Calculated properties

Crystal, Case, Method, Remark, Result
a bilayer of BiTeI (I-Bi-Te from the bottom) on BiTeI (Te-Bi-I from the bottom) in AbC CaB stacking, "sites lettered from the bottom, anions in capitals", DFT (LDA), not checked against measurements, energy difference ΔE from the AbC AbC configuration 74.66 meV per unit cell; spacing of the atomic planes bounding the van der Waals gap 3.843 Å
"AbC BcA-stacked ZrSSe/PtSe₂ heterobilayer with ZrSSe on top, ordered S-Zr-Se from the bottom", "stacking written from the bottom layer up, anion sites capitalized, lattice mismatch fully accommodated by strain", r2SCAN+rVV10, not checked against measurements, energy difference ΔE from the AbC AbC configuration 16.70 meV per unit cell; spacing of the atomic planes bounding the van der Waals gap 3.114 Å; potential step (top vacuum minus bottom vacuum) -109.7 mV; interlayer shear mode frequency in the rigid-layer approximation 13.1 cm-1; wavenumber of the rigid-layer breathing mode 29.4 cm-1; electron transfer between the layers (positive when the upper layer gains electrons) 1.44 ×10¹² cm⁻²
"AbC BcA-stacked PtSSe/PtSe₂ heterobilayer with PtSSe on top, ordered S-Pt-Se from the bottom", "stacking written from the bottom layer up, anion sites capitalized, lattice mismatch fully accommodated by strain", DFT (LDA), not checked against measurements, energy difference ΔE from the AbC AbC configuration 127.93 meV per unit cell; spacing of the atomic planes bounding the van der Waals gap 2.891 Å; potential step (top vacuum minus bottom vacuum) 464.9 mV; interlayer shear mode frequency in the rigid-layer approximation 11.0 cm-1; wavenumber of the rigid-layer breathing mode 29.6 cm-1
a bilayer of SnSSe (S-Sn-Se from the bottom) on ZrSe2 in AbC CaB stacking, "sites lettered from the bottom, anions in capitals, strained to a common lattice", r2SCAN+rVV10, not checked against measurements, energy difference ΔE from the AbC AbC configuration 87.20 meV per unit cell; spacing of the atomic planes bounding the van der Waals gap 3.728 Å; potential step (top vacuum minus bottom vacuum) 400.5 mV
ZnBr₂ (CdI₂ type) on SnSe₂ as a parallel bilayer in the laterally shifted AbC BcA stacking, "stacking written from the bottom layer up, anion sites capitalized, lattice mismatch fully accommodated by strain", rev-vdW-DF2, not checked against measurements; sensitive to the choice of valence shells, energy difference ΔE from the AbC AbC configuration 8.78 meV per unit cell; spacing of the atomic planes bounding the van der Waals gap 3.236 Å